Computed values

[GGA-PBEsol] TaC (space group I4/mmm), N at the C position (N_C), -1.6% (001) epitaxial strain, dopant fraction 1/16: density of states within about 0.4 eV of the Fermi level = 0.291 states/eV per atom
[WC] orthorhombic PtGe(010) surface, slab thickness = 5.6 Å: density of states within about 0.4 eV of the Fermi level = 0.487 states/eV per atom
[GGA-PBE] Al6YLa (space group P-6m2): density of states within about 0.4 eV of the Fermi level = 0.326 states/eV per atom
[GGA-PBEsol] B2 AlRu (space group Pm-3m), Ag substituting for Ru, 1 in 16 (remark: doubtful): density of states within about 0.4 eV of the Fermi level = 0.658 states/eV per atom
[GGA-PBEsol] YHg (space group Pm-3m), neutral Hg vacancy, 32-atom cell: density of states within about 0.4 eV of the Fermi level = 1.011 states/eV per atom
[GGA-PBEsol] NiSi2 (space group Fm-3m), Sn at the Si position (Sn_Si), 1 out of 16: density of states within about 0.4 eV of the Fermi level = 0.303 states/eV per atom
[r²SCAN] Pt3PdSi2 (space group Amm2), neutral Pd-on-Pt antisite (site 1 of 4), 36-atom cell: density of states within about 0.4 eV of the Fermi level = 0.179 states/eV per atom
[rVV10] NbTiSi4 (space group F222), neutral Ti on the Nb site (Ti_Nb), calculated in a cell of 36 atoms: density of states within about 0.4 eV of the Fermi level = 0.280 states/eV per atom
[optB88-vdW] TiNbSrBaO6 (space group P4/nmm): density of states within about 0.4 eV of the Fermi level = 0.203 states/eV per atom
[GGA-PBE] PbCdLi2 (space group Fm-3m) (remark: doubtful): density of states within about 0.4 eV of the Fermi level = 0.277 states/eV per atom
[GGA-PBE] PdPt3Ge2Si2 (space group Pm), Al at the Ge position (Al_Ge) (next to 2 Ge, 2 Pd and 4 Pt), 25% Al doping: density of states within about 0.4 eV of the Fermi level = 0.249 states/eV per atom
[r²SCAN] Al4CuRh (space group I422): density of states within about 0.4 eV of the Fermi level = 0.378 states/eV per atom
[revPBE] Sr2ZrRuO6 (space group I4/m): density of states within about 0.4 eV of the Fermi level = 0.286 states/eV per atom, spin polarisation near the Fermi level = -73.59 %, largest spin moment on one atom = 1.372 μB
[SCAN] α-Mg, substitutional Ag dopant (Ag_Mg), 1 out of 36: density of states within about 0.4 eV of the Fermi level = 0.355 states/eV per atom
[RPBE] Sn6CuAu5 (space group P-3m1), neutral Sn vacancy (V_Sn) (site 3 of 3), calculated in a cell of 36 atoms: density of states within about 0.4 eV of the Fermi level = 0.354 states/eV per atom
[GGA-PBE] RuZrTi2O8 (space group Immm): density of states within about 0.4 eV of the Fermi level = 0.284 states/eV per atom, spin polarisation near the Fermi level = -70.46 %, largest spin moment on one atom = 1.055 μB, energy of mixing from TiRuO4 and TiZrO4 in the Cmmm structure = 13.14 meV/atom